* nitrogen vacancy with an added hydrogen atom near the interface of SiO$_2$ deposited on the polar faces of GaN, 1.3 Å deep in GaN, interface 1, Ga-face (0001) GaN/SiO$_2$: hybrid DFT (HSE06) (remark: one site in one model; the passivant doesn't stay bonded at the defect; this method missed its lab check) isotropic Ga-69 hyperfine coupling constant of the atom with the largest spin density, charge state -1 3025.7 MHz
* As vacancy in the interfacial region of pseudomorphic In$_{0.5}$Al$_{0.5}$As on In$_{0.5}$Ga$_{0.5}$As(001), 3.7 Å into In$_{0.5}$Ga$_{0.5}$As from interface no. 1, site having 2 Ga and 2 In atoms as bonding partners: hybrid DFT (HSE06) (remark: one site in one model; this method missed its lab check) isotropic Ga-69 hyperfine coupling constant of the atom with the largest spin density, charge state -2 865.1 MHz